With r2SCAN+rVV10, we obtain for BaLa4S5 (C2/m) a C44 of 35.1 GPa, a C55 of 50.2 GPa, a C66 of 72.0 GPa, a C15 of -11.0 GPa, a C25 of -22.6 GPa and a C35 of 31.0 GPa.
With r²SCAN, we obtain for LaPd₂Ge₂ (No. 139) a C11 of 176 GPa, a C12 of 64.7 GPa, a C13 of 94.3 GPa, a C33 of 166 GPa, a C44 of 49.9 GPa and a C66 of 31.6 GPa.
Calculations on C7H7N2O8Pr (P-1) with r2SCAN+rVV10 yield a N 2p orbital occupancy per atom of 3.5, a barycentre of the filled part of the N 2p band referenced to the valence band edge E_v of -3.99 eV, a H 1s orbital occupancy per atom of 0.5 and a barycentre of the filled part of the H 1s band referenced to the valence band edge E_v of -6.09 eV.
With HSE06, we obtain for CsFeUN₃ (No. 11) a theoretical bandgap energy of 1.5 eV.
With r²SCAN, we obtain for CuAuSb2 (Amm2) a perceptual lightness L* of 82, a CIELAB a* (+ red, − green) of -2, a color parameter b* of 7 and a metric chroma C*_ab of 7.
With r²SCAN, we obtain for MoRu₃ (No. 25) a Mo 4d orbital occupancy per atom of 5.1, an occupied Mo 4d band center relative to the Fermi level of -2.79 eV, a Ru 4d orbital occupancy per atom of 7.2 and an occupied Ru 4d band center relative to the Fermi level of -2.92 eV.
With r²SCAN, we obtain for TaMn₂FeC (No. 123) a ħω_p of 3.04 eV, a v_F,rms of 3.40 ×10⁵ m/s, a product of electrical resistivity ρ and carrier mean free path λ of 19.5 ×10⁻¹⁶ Ω m², a ħω_p,min of 2.68 eV, a maximum plasma energy ħω_p of 3.66 eV and a ρ × λ (best axis) of 14.4 ×10⁻¹⁶ Ω m².
Calculations on NiCu₆Ga (No. 139) with r²SCAN yield an intensity reflection coefficient at 450 nm of 59 %, an intensity reflection coefficient at 550 nm of 66 %, an intensity reflection coefficient at 633 nm of 69 % and an intensity reflection coefficient at 650 nm of 70 %.
With r²SCAN, we obtain for La₂CuScS₅ (No. 62) a K/μ of 2.06, a v_l of 5.37 km s⁻¹, a transverse speed of sound of 2.91 km s⁻¹, an average speed of sound of 3.25 km s⁻¹, a Debye temp. of 349 K and a minimum lattice thermal conductivity κ_min of 0.81 W m-1 K-1.
Calculations on AgAl₂ (No. 164) with r²SCAN yield a free-carrier plasma energy without interband screening of 8.12 eV, a smallest principal Drude plasma energy ħω_p of 6.76 eV, an energy of the lowest plasmon mode of 12.33 eV, a LSPR quality factor −ε′/ε″ (λ = 633 nm) of 1.1, a total solar absorptance of an opaque surface of 21 % and a fraction of daylight transmitted by a 10-nm-thick film of 13 %.
With r2SCAN+rVV10, we obtain for C₂₁H₁₅ClO₂S (No. 2) a formation energy of -0.1 eV atom⁻¹.
Calculations on ScTi₅In₂ (No. 38) with r²SCAN yield a first-neighbor distance r(Ti–Ti) of 2.80 angstrom, a first-neighbor distance r(Sc–In) of 2.95 angstrom and a first-neighbor distance r(Ti–In) of 2.96 angstrom.
With r²SCAN, we obtain for La₅Si₂B₈ (No. 127) a ħω_p of 2.49 eV, a v_F,rms of 3.42 ×10⁵ m/s, a product of electrical resistivity ρ and carrier mean free path λ of 29.4 ×10⁻¹⁶ Ω m², a ħω_p,min of 0.98 eV, a maximum plasma energy ħω_p of 2.97 eV and a ρ × λ (best axis) of 21.0 ×10⁻¹⁶ Ω m².
With r2SCAN+rVV10, we obtain for GeCl₄ (No. 14) a m*_DOS (electrons) of 1.3 m₀, an effective conduction band density of states (300 K) of 3.6e+19 cm⁻³, an energy difference between the first and second conduction bands of 0.15 eV, an effective hole mass of 8.6 m₀, a hole DOS mass m_dh of 9.7 m₀ and a 300 K effective density of valence-band states N_V of 7.6e+20 cm⁻³.
Calculations on KNpF4 (Cmmm) with r²SCAN yield a magnitude of the Np spin magnetic moment with spin-orbit coupling of 3.40 μ_B.
With r²SCAN, we obtain for BaSm2Sc2O7 (P42/mnm) an average electron effective mass of 0.83 m₀.
With r²SCAN, we obtain for NiAs-type CrSe (P63/mmc) a shear modulus of elasticity of 22.4 GPa, a Young's modulus of 61.9 GPa, a lateral contraction ratio ν of 0.38, a density of 5.65 g/cm³, a bulk modulus B of 84.7 GPa and a universal anisotropic index of 0.79. In experiments on CrSe (P63/mmc), the density is 6.1 g/cm³.
With r2SCAN+rVV10, we obtain for C3H5ClN2O (P21/c) a theoretical smallest direct gap of 4.86 eV.
With r2SCAN+rVV10, we obtain for Ba3Sb2F (Cmcm) a density of 5.43 g/cm³.
With r2SCAN+rVV10 shifted to the HSE06 gap, we obtain for C₄H₁₈B₁₀N₂ (No. 15) a long-wavelength index of refraction of 1.87, a high-frequency dielectric constant of 3.50, a refractive index at a wavelength of 589 nm of 1.93, a birefringence in the long-wavelength limit of 0.366, a Δn(589 nm) of 0.440 and a ν_d of 19.
With r2SCAN+U, we obtain for TlCoFeF6 (P-1) a magnitude of the Co spin magnetic moment with spin-orbit coupling of 2.62 μ_B and a magnitude of the Fe spin magnetic moment with spin-orbit coupling of 4.07 μ_B.
Calculations on Cs₃MoF₆ (No. 225) with HSE06 yield a max abs(m) in Mo atomic spheres of 1.74 μ_B.
Calculations on Ba₃RhBi (No. 221) with r2SCAN+rVV10 yield a formation energy of -0.7 eV atom⁻¹.
Calculations on Y₃RhGa₃Si₂ (No. 189) with r²SCAN yield an interband contribution to ε_2 at 3 eV of 21 and an interband contribution to ε_2 at 5 eV of 9.2.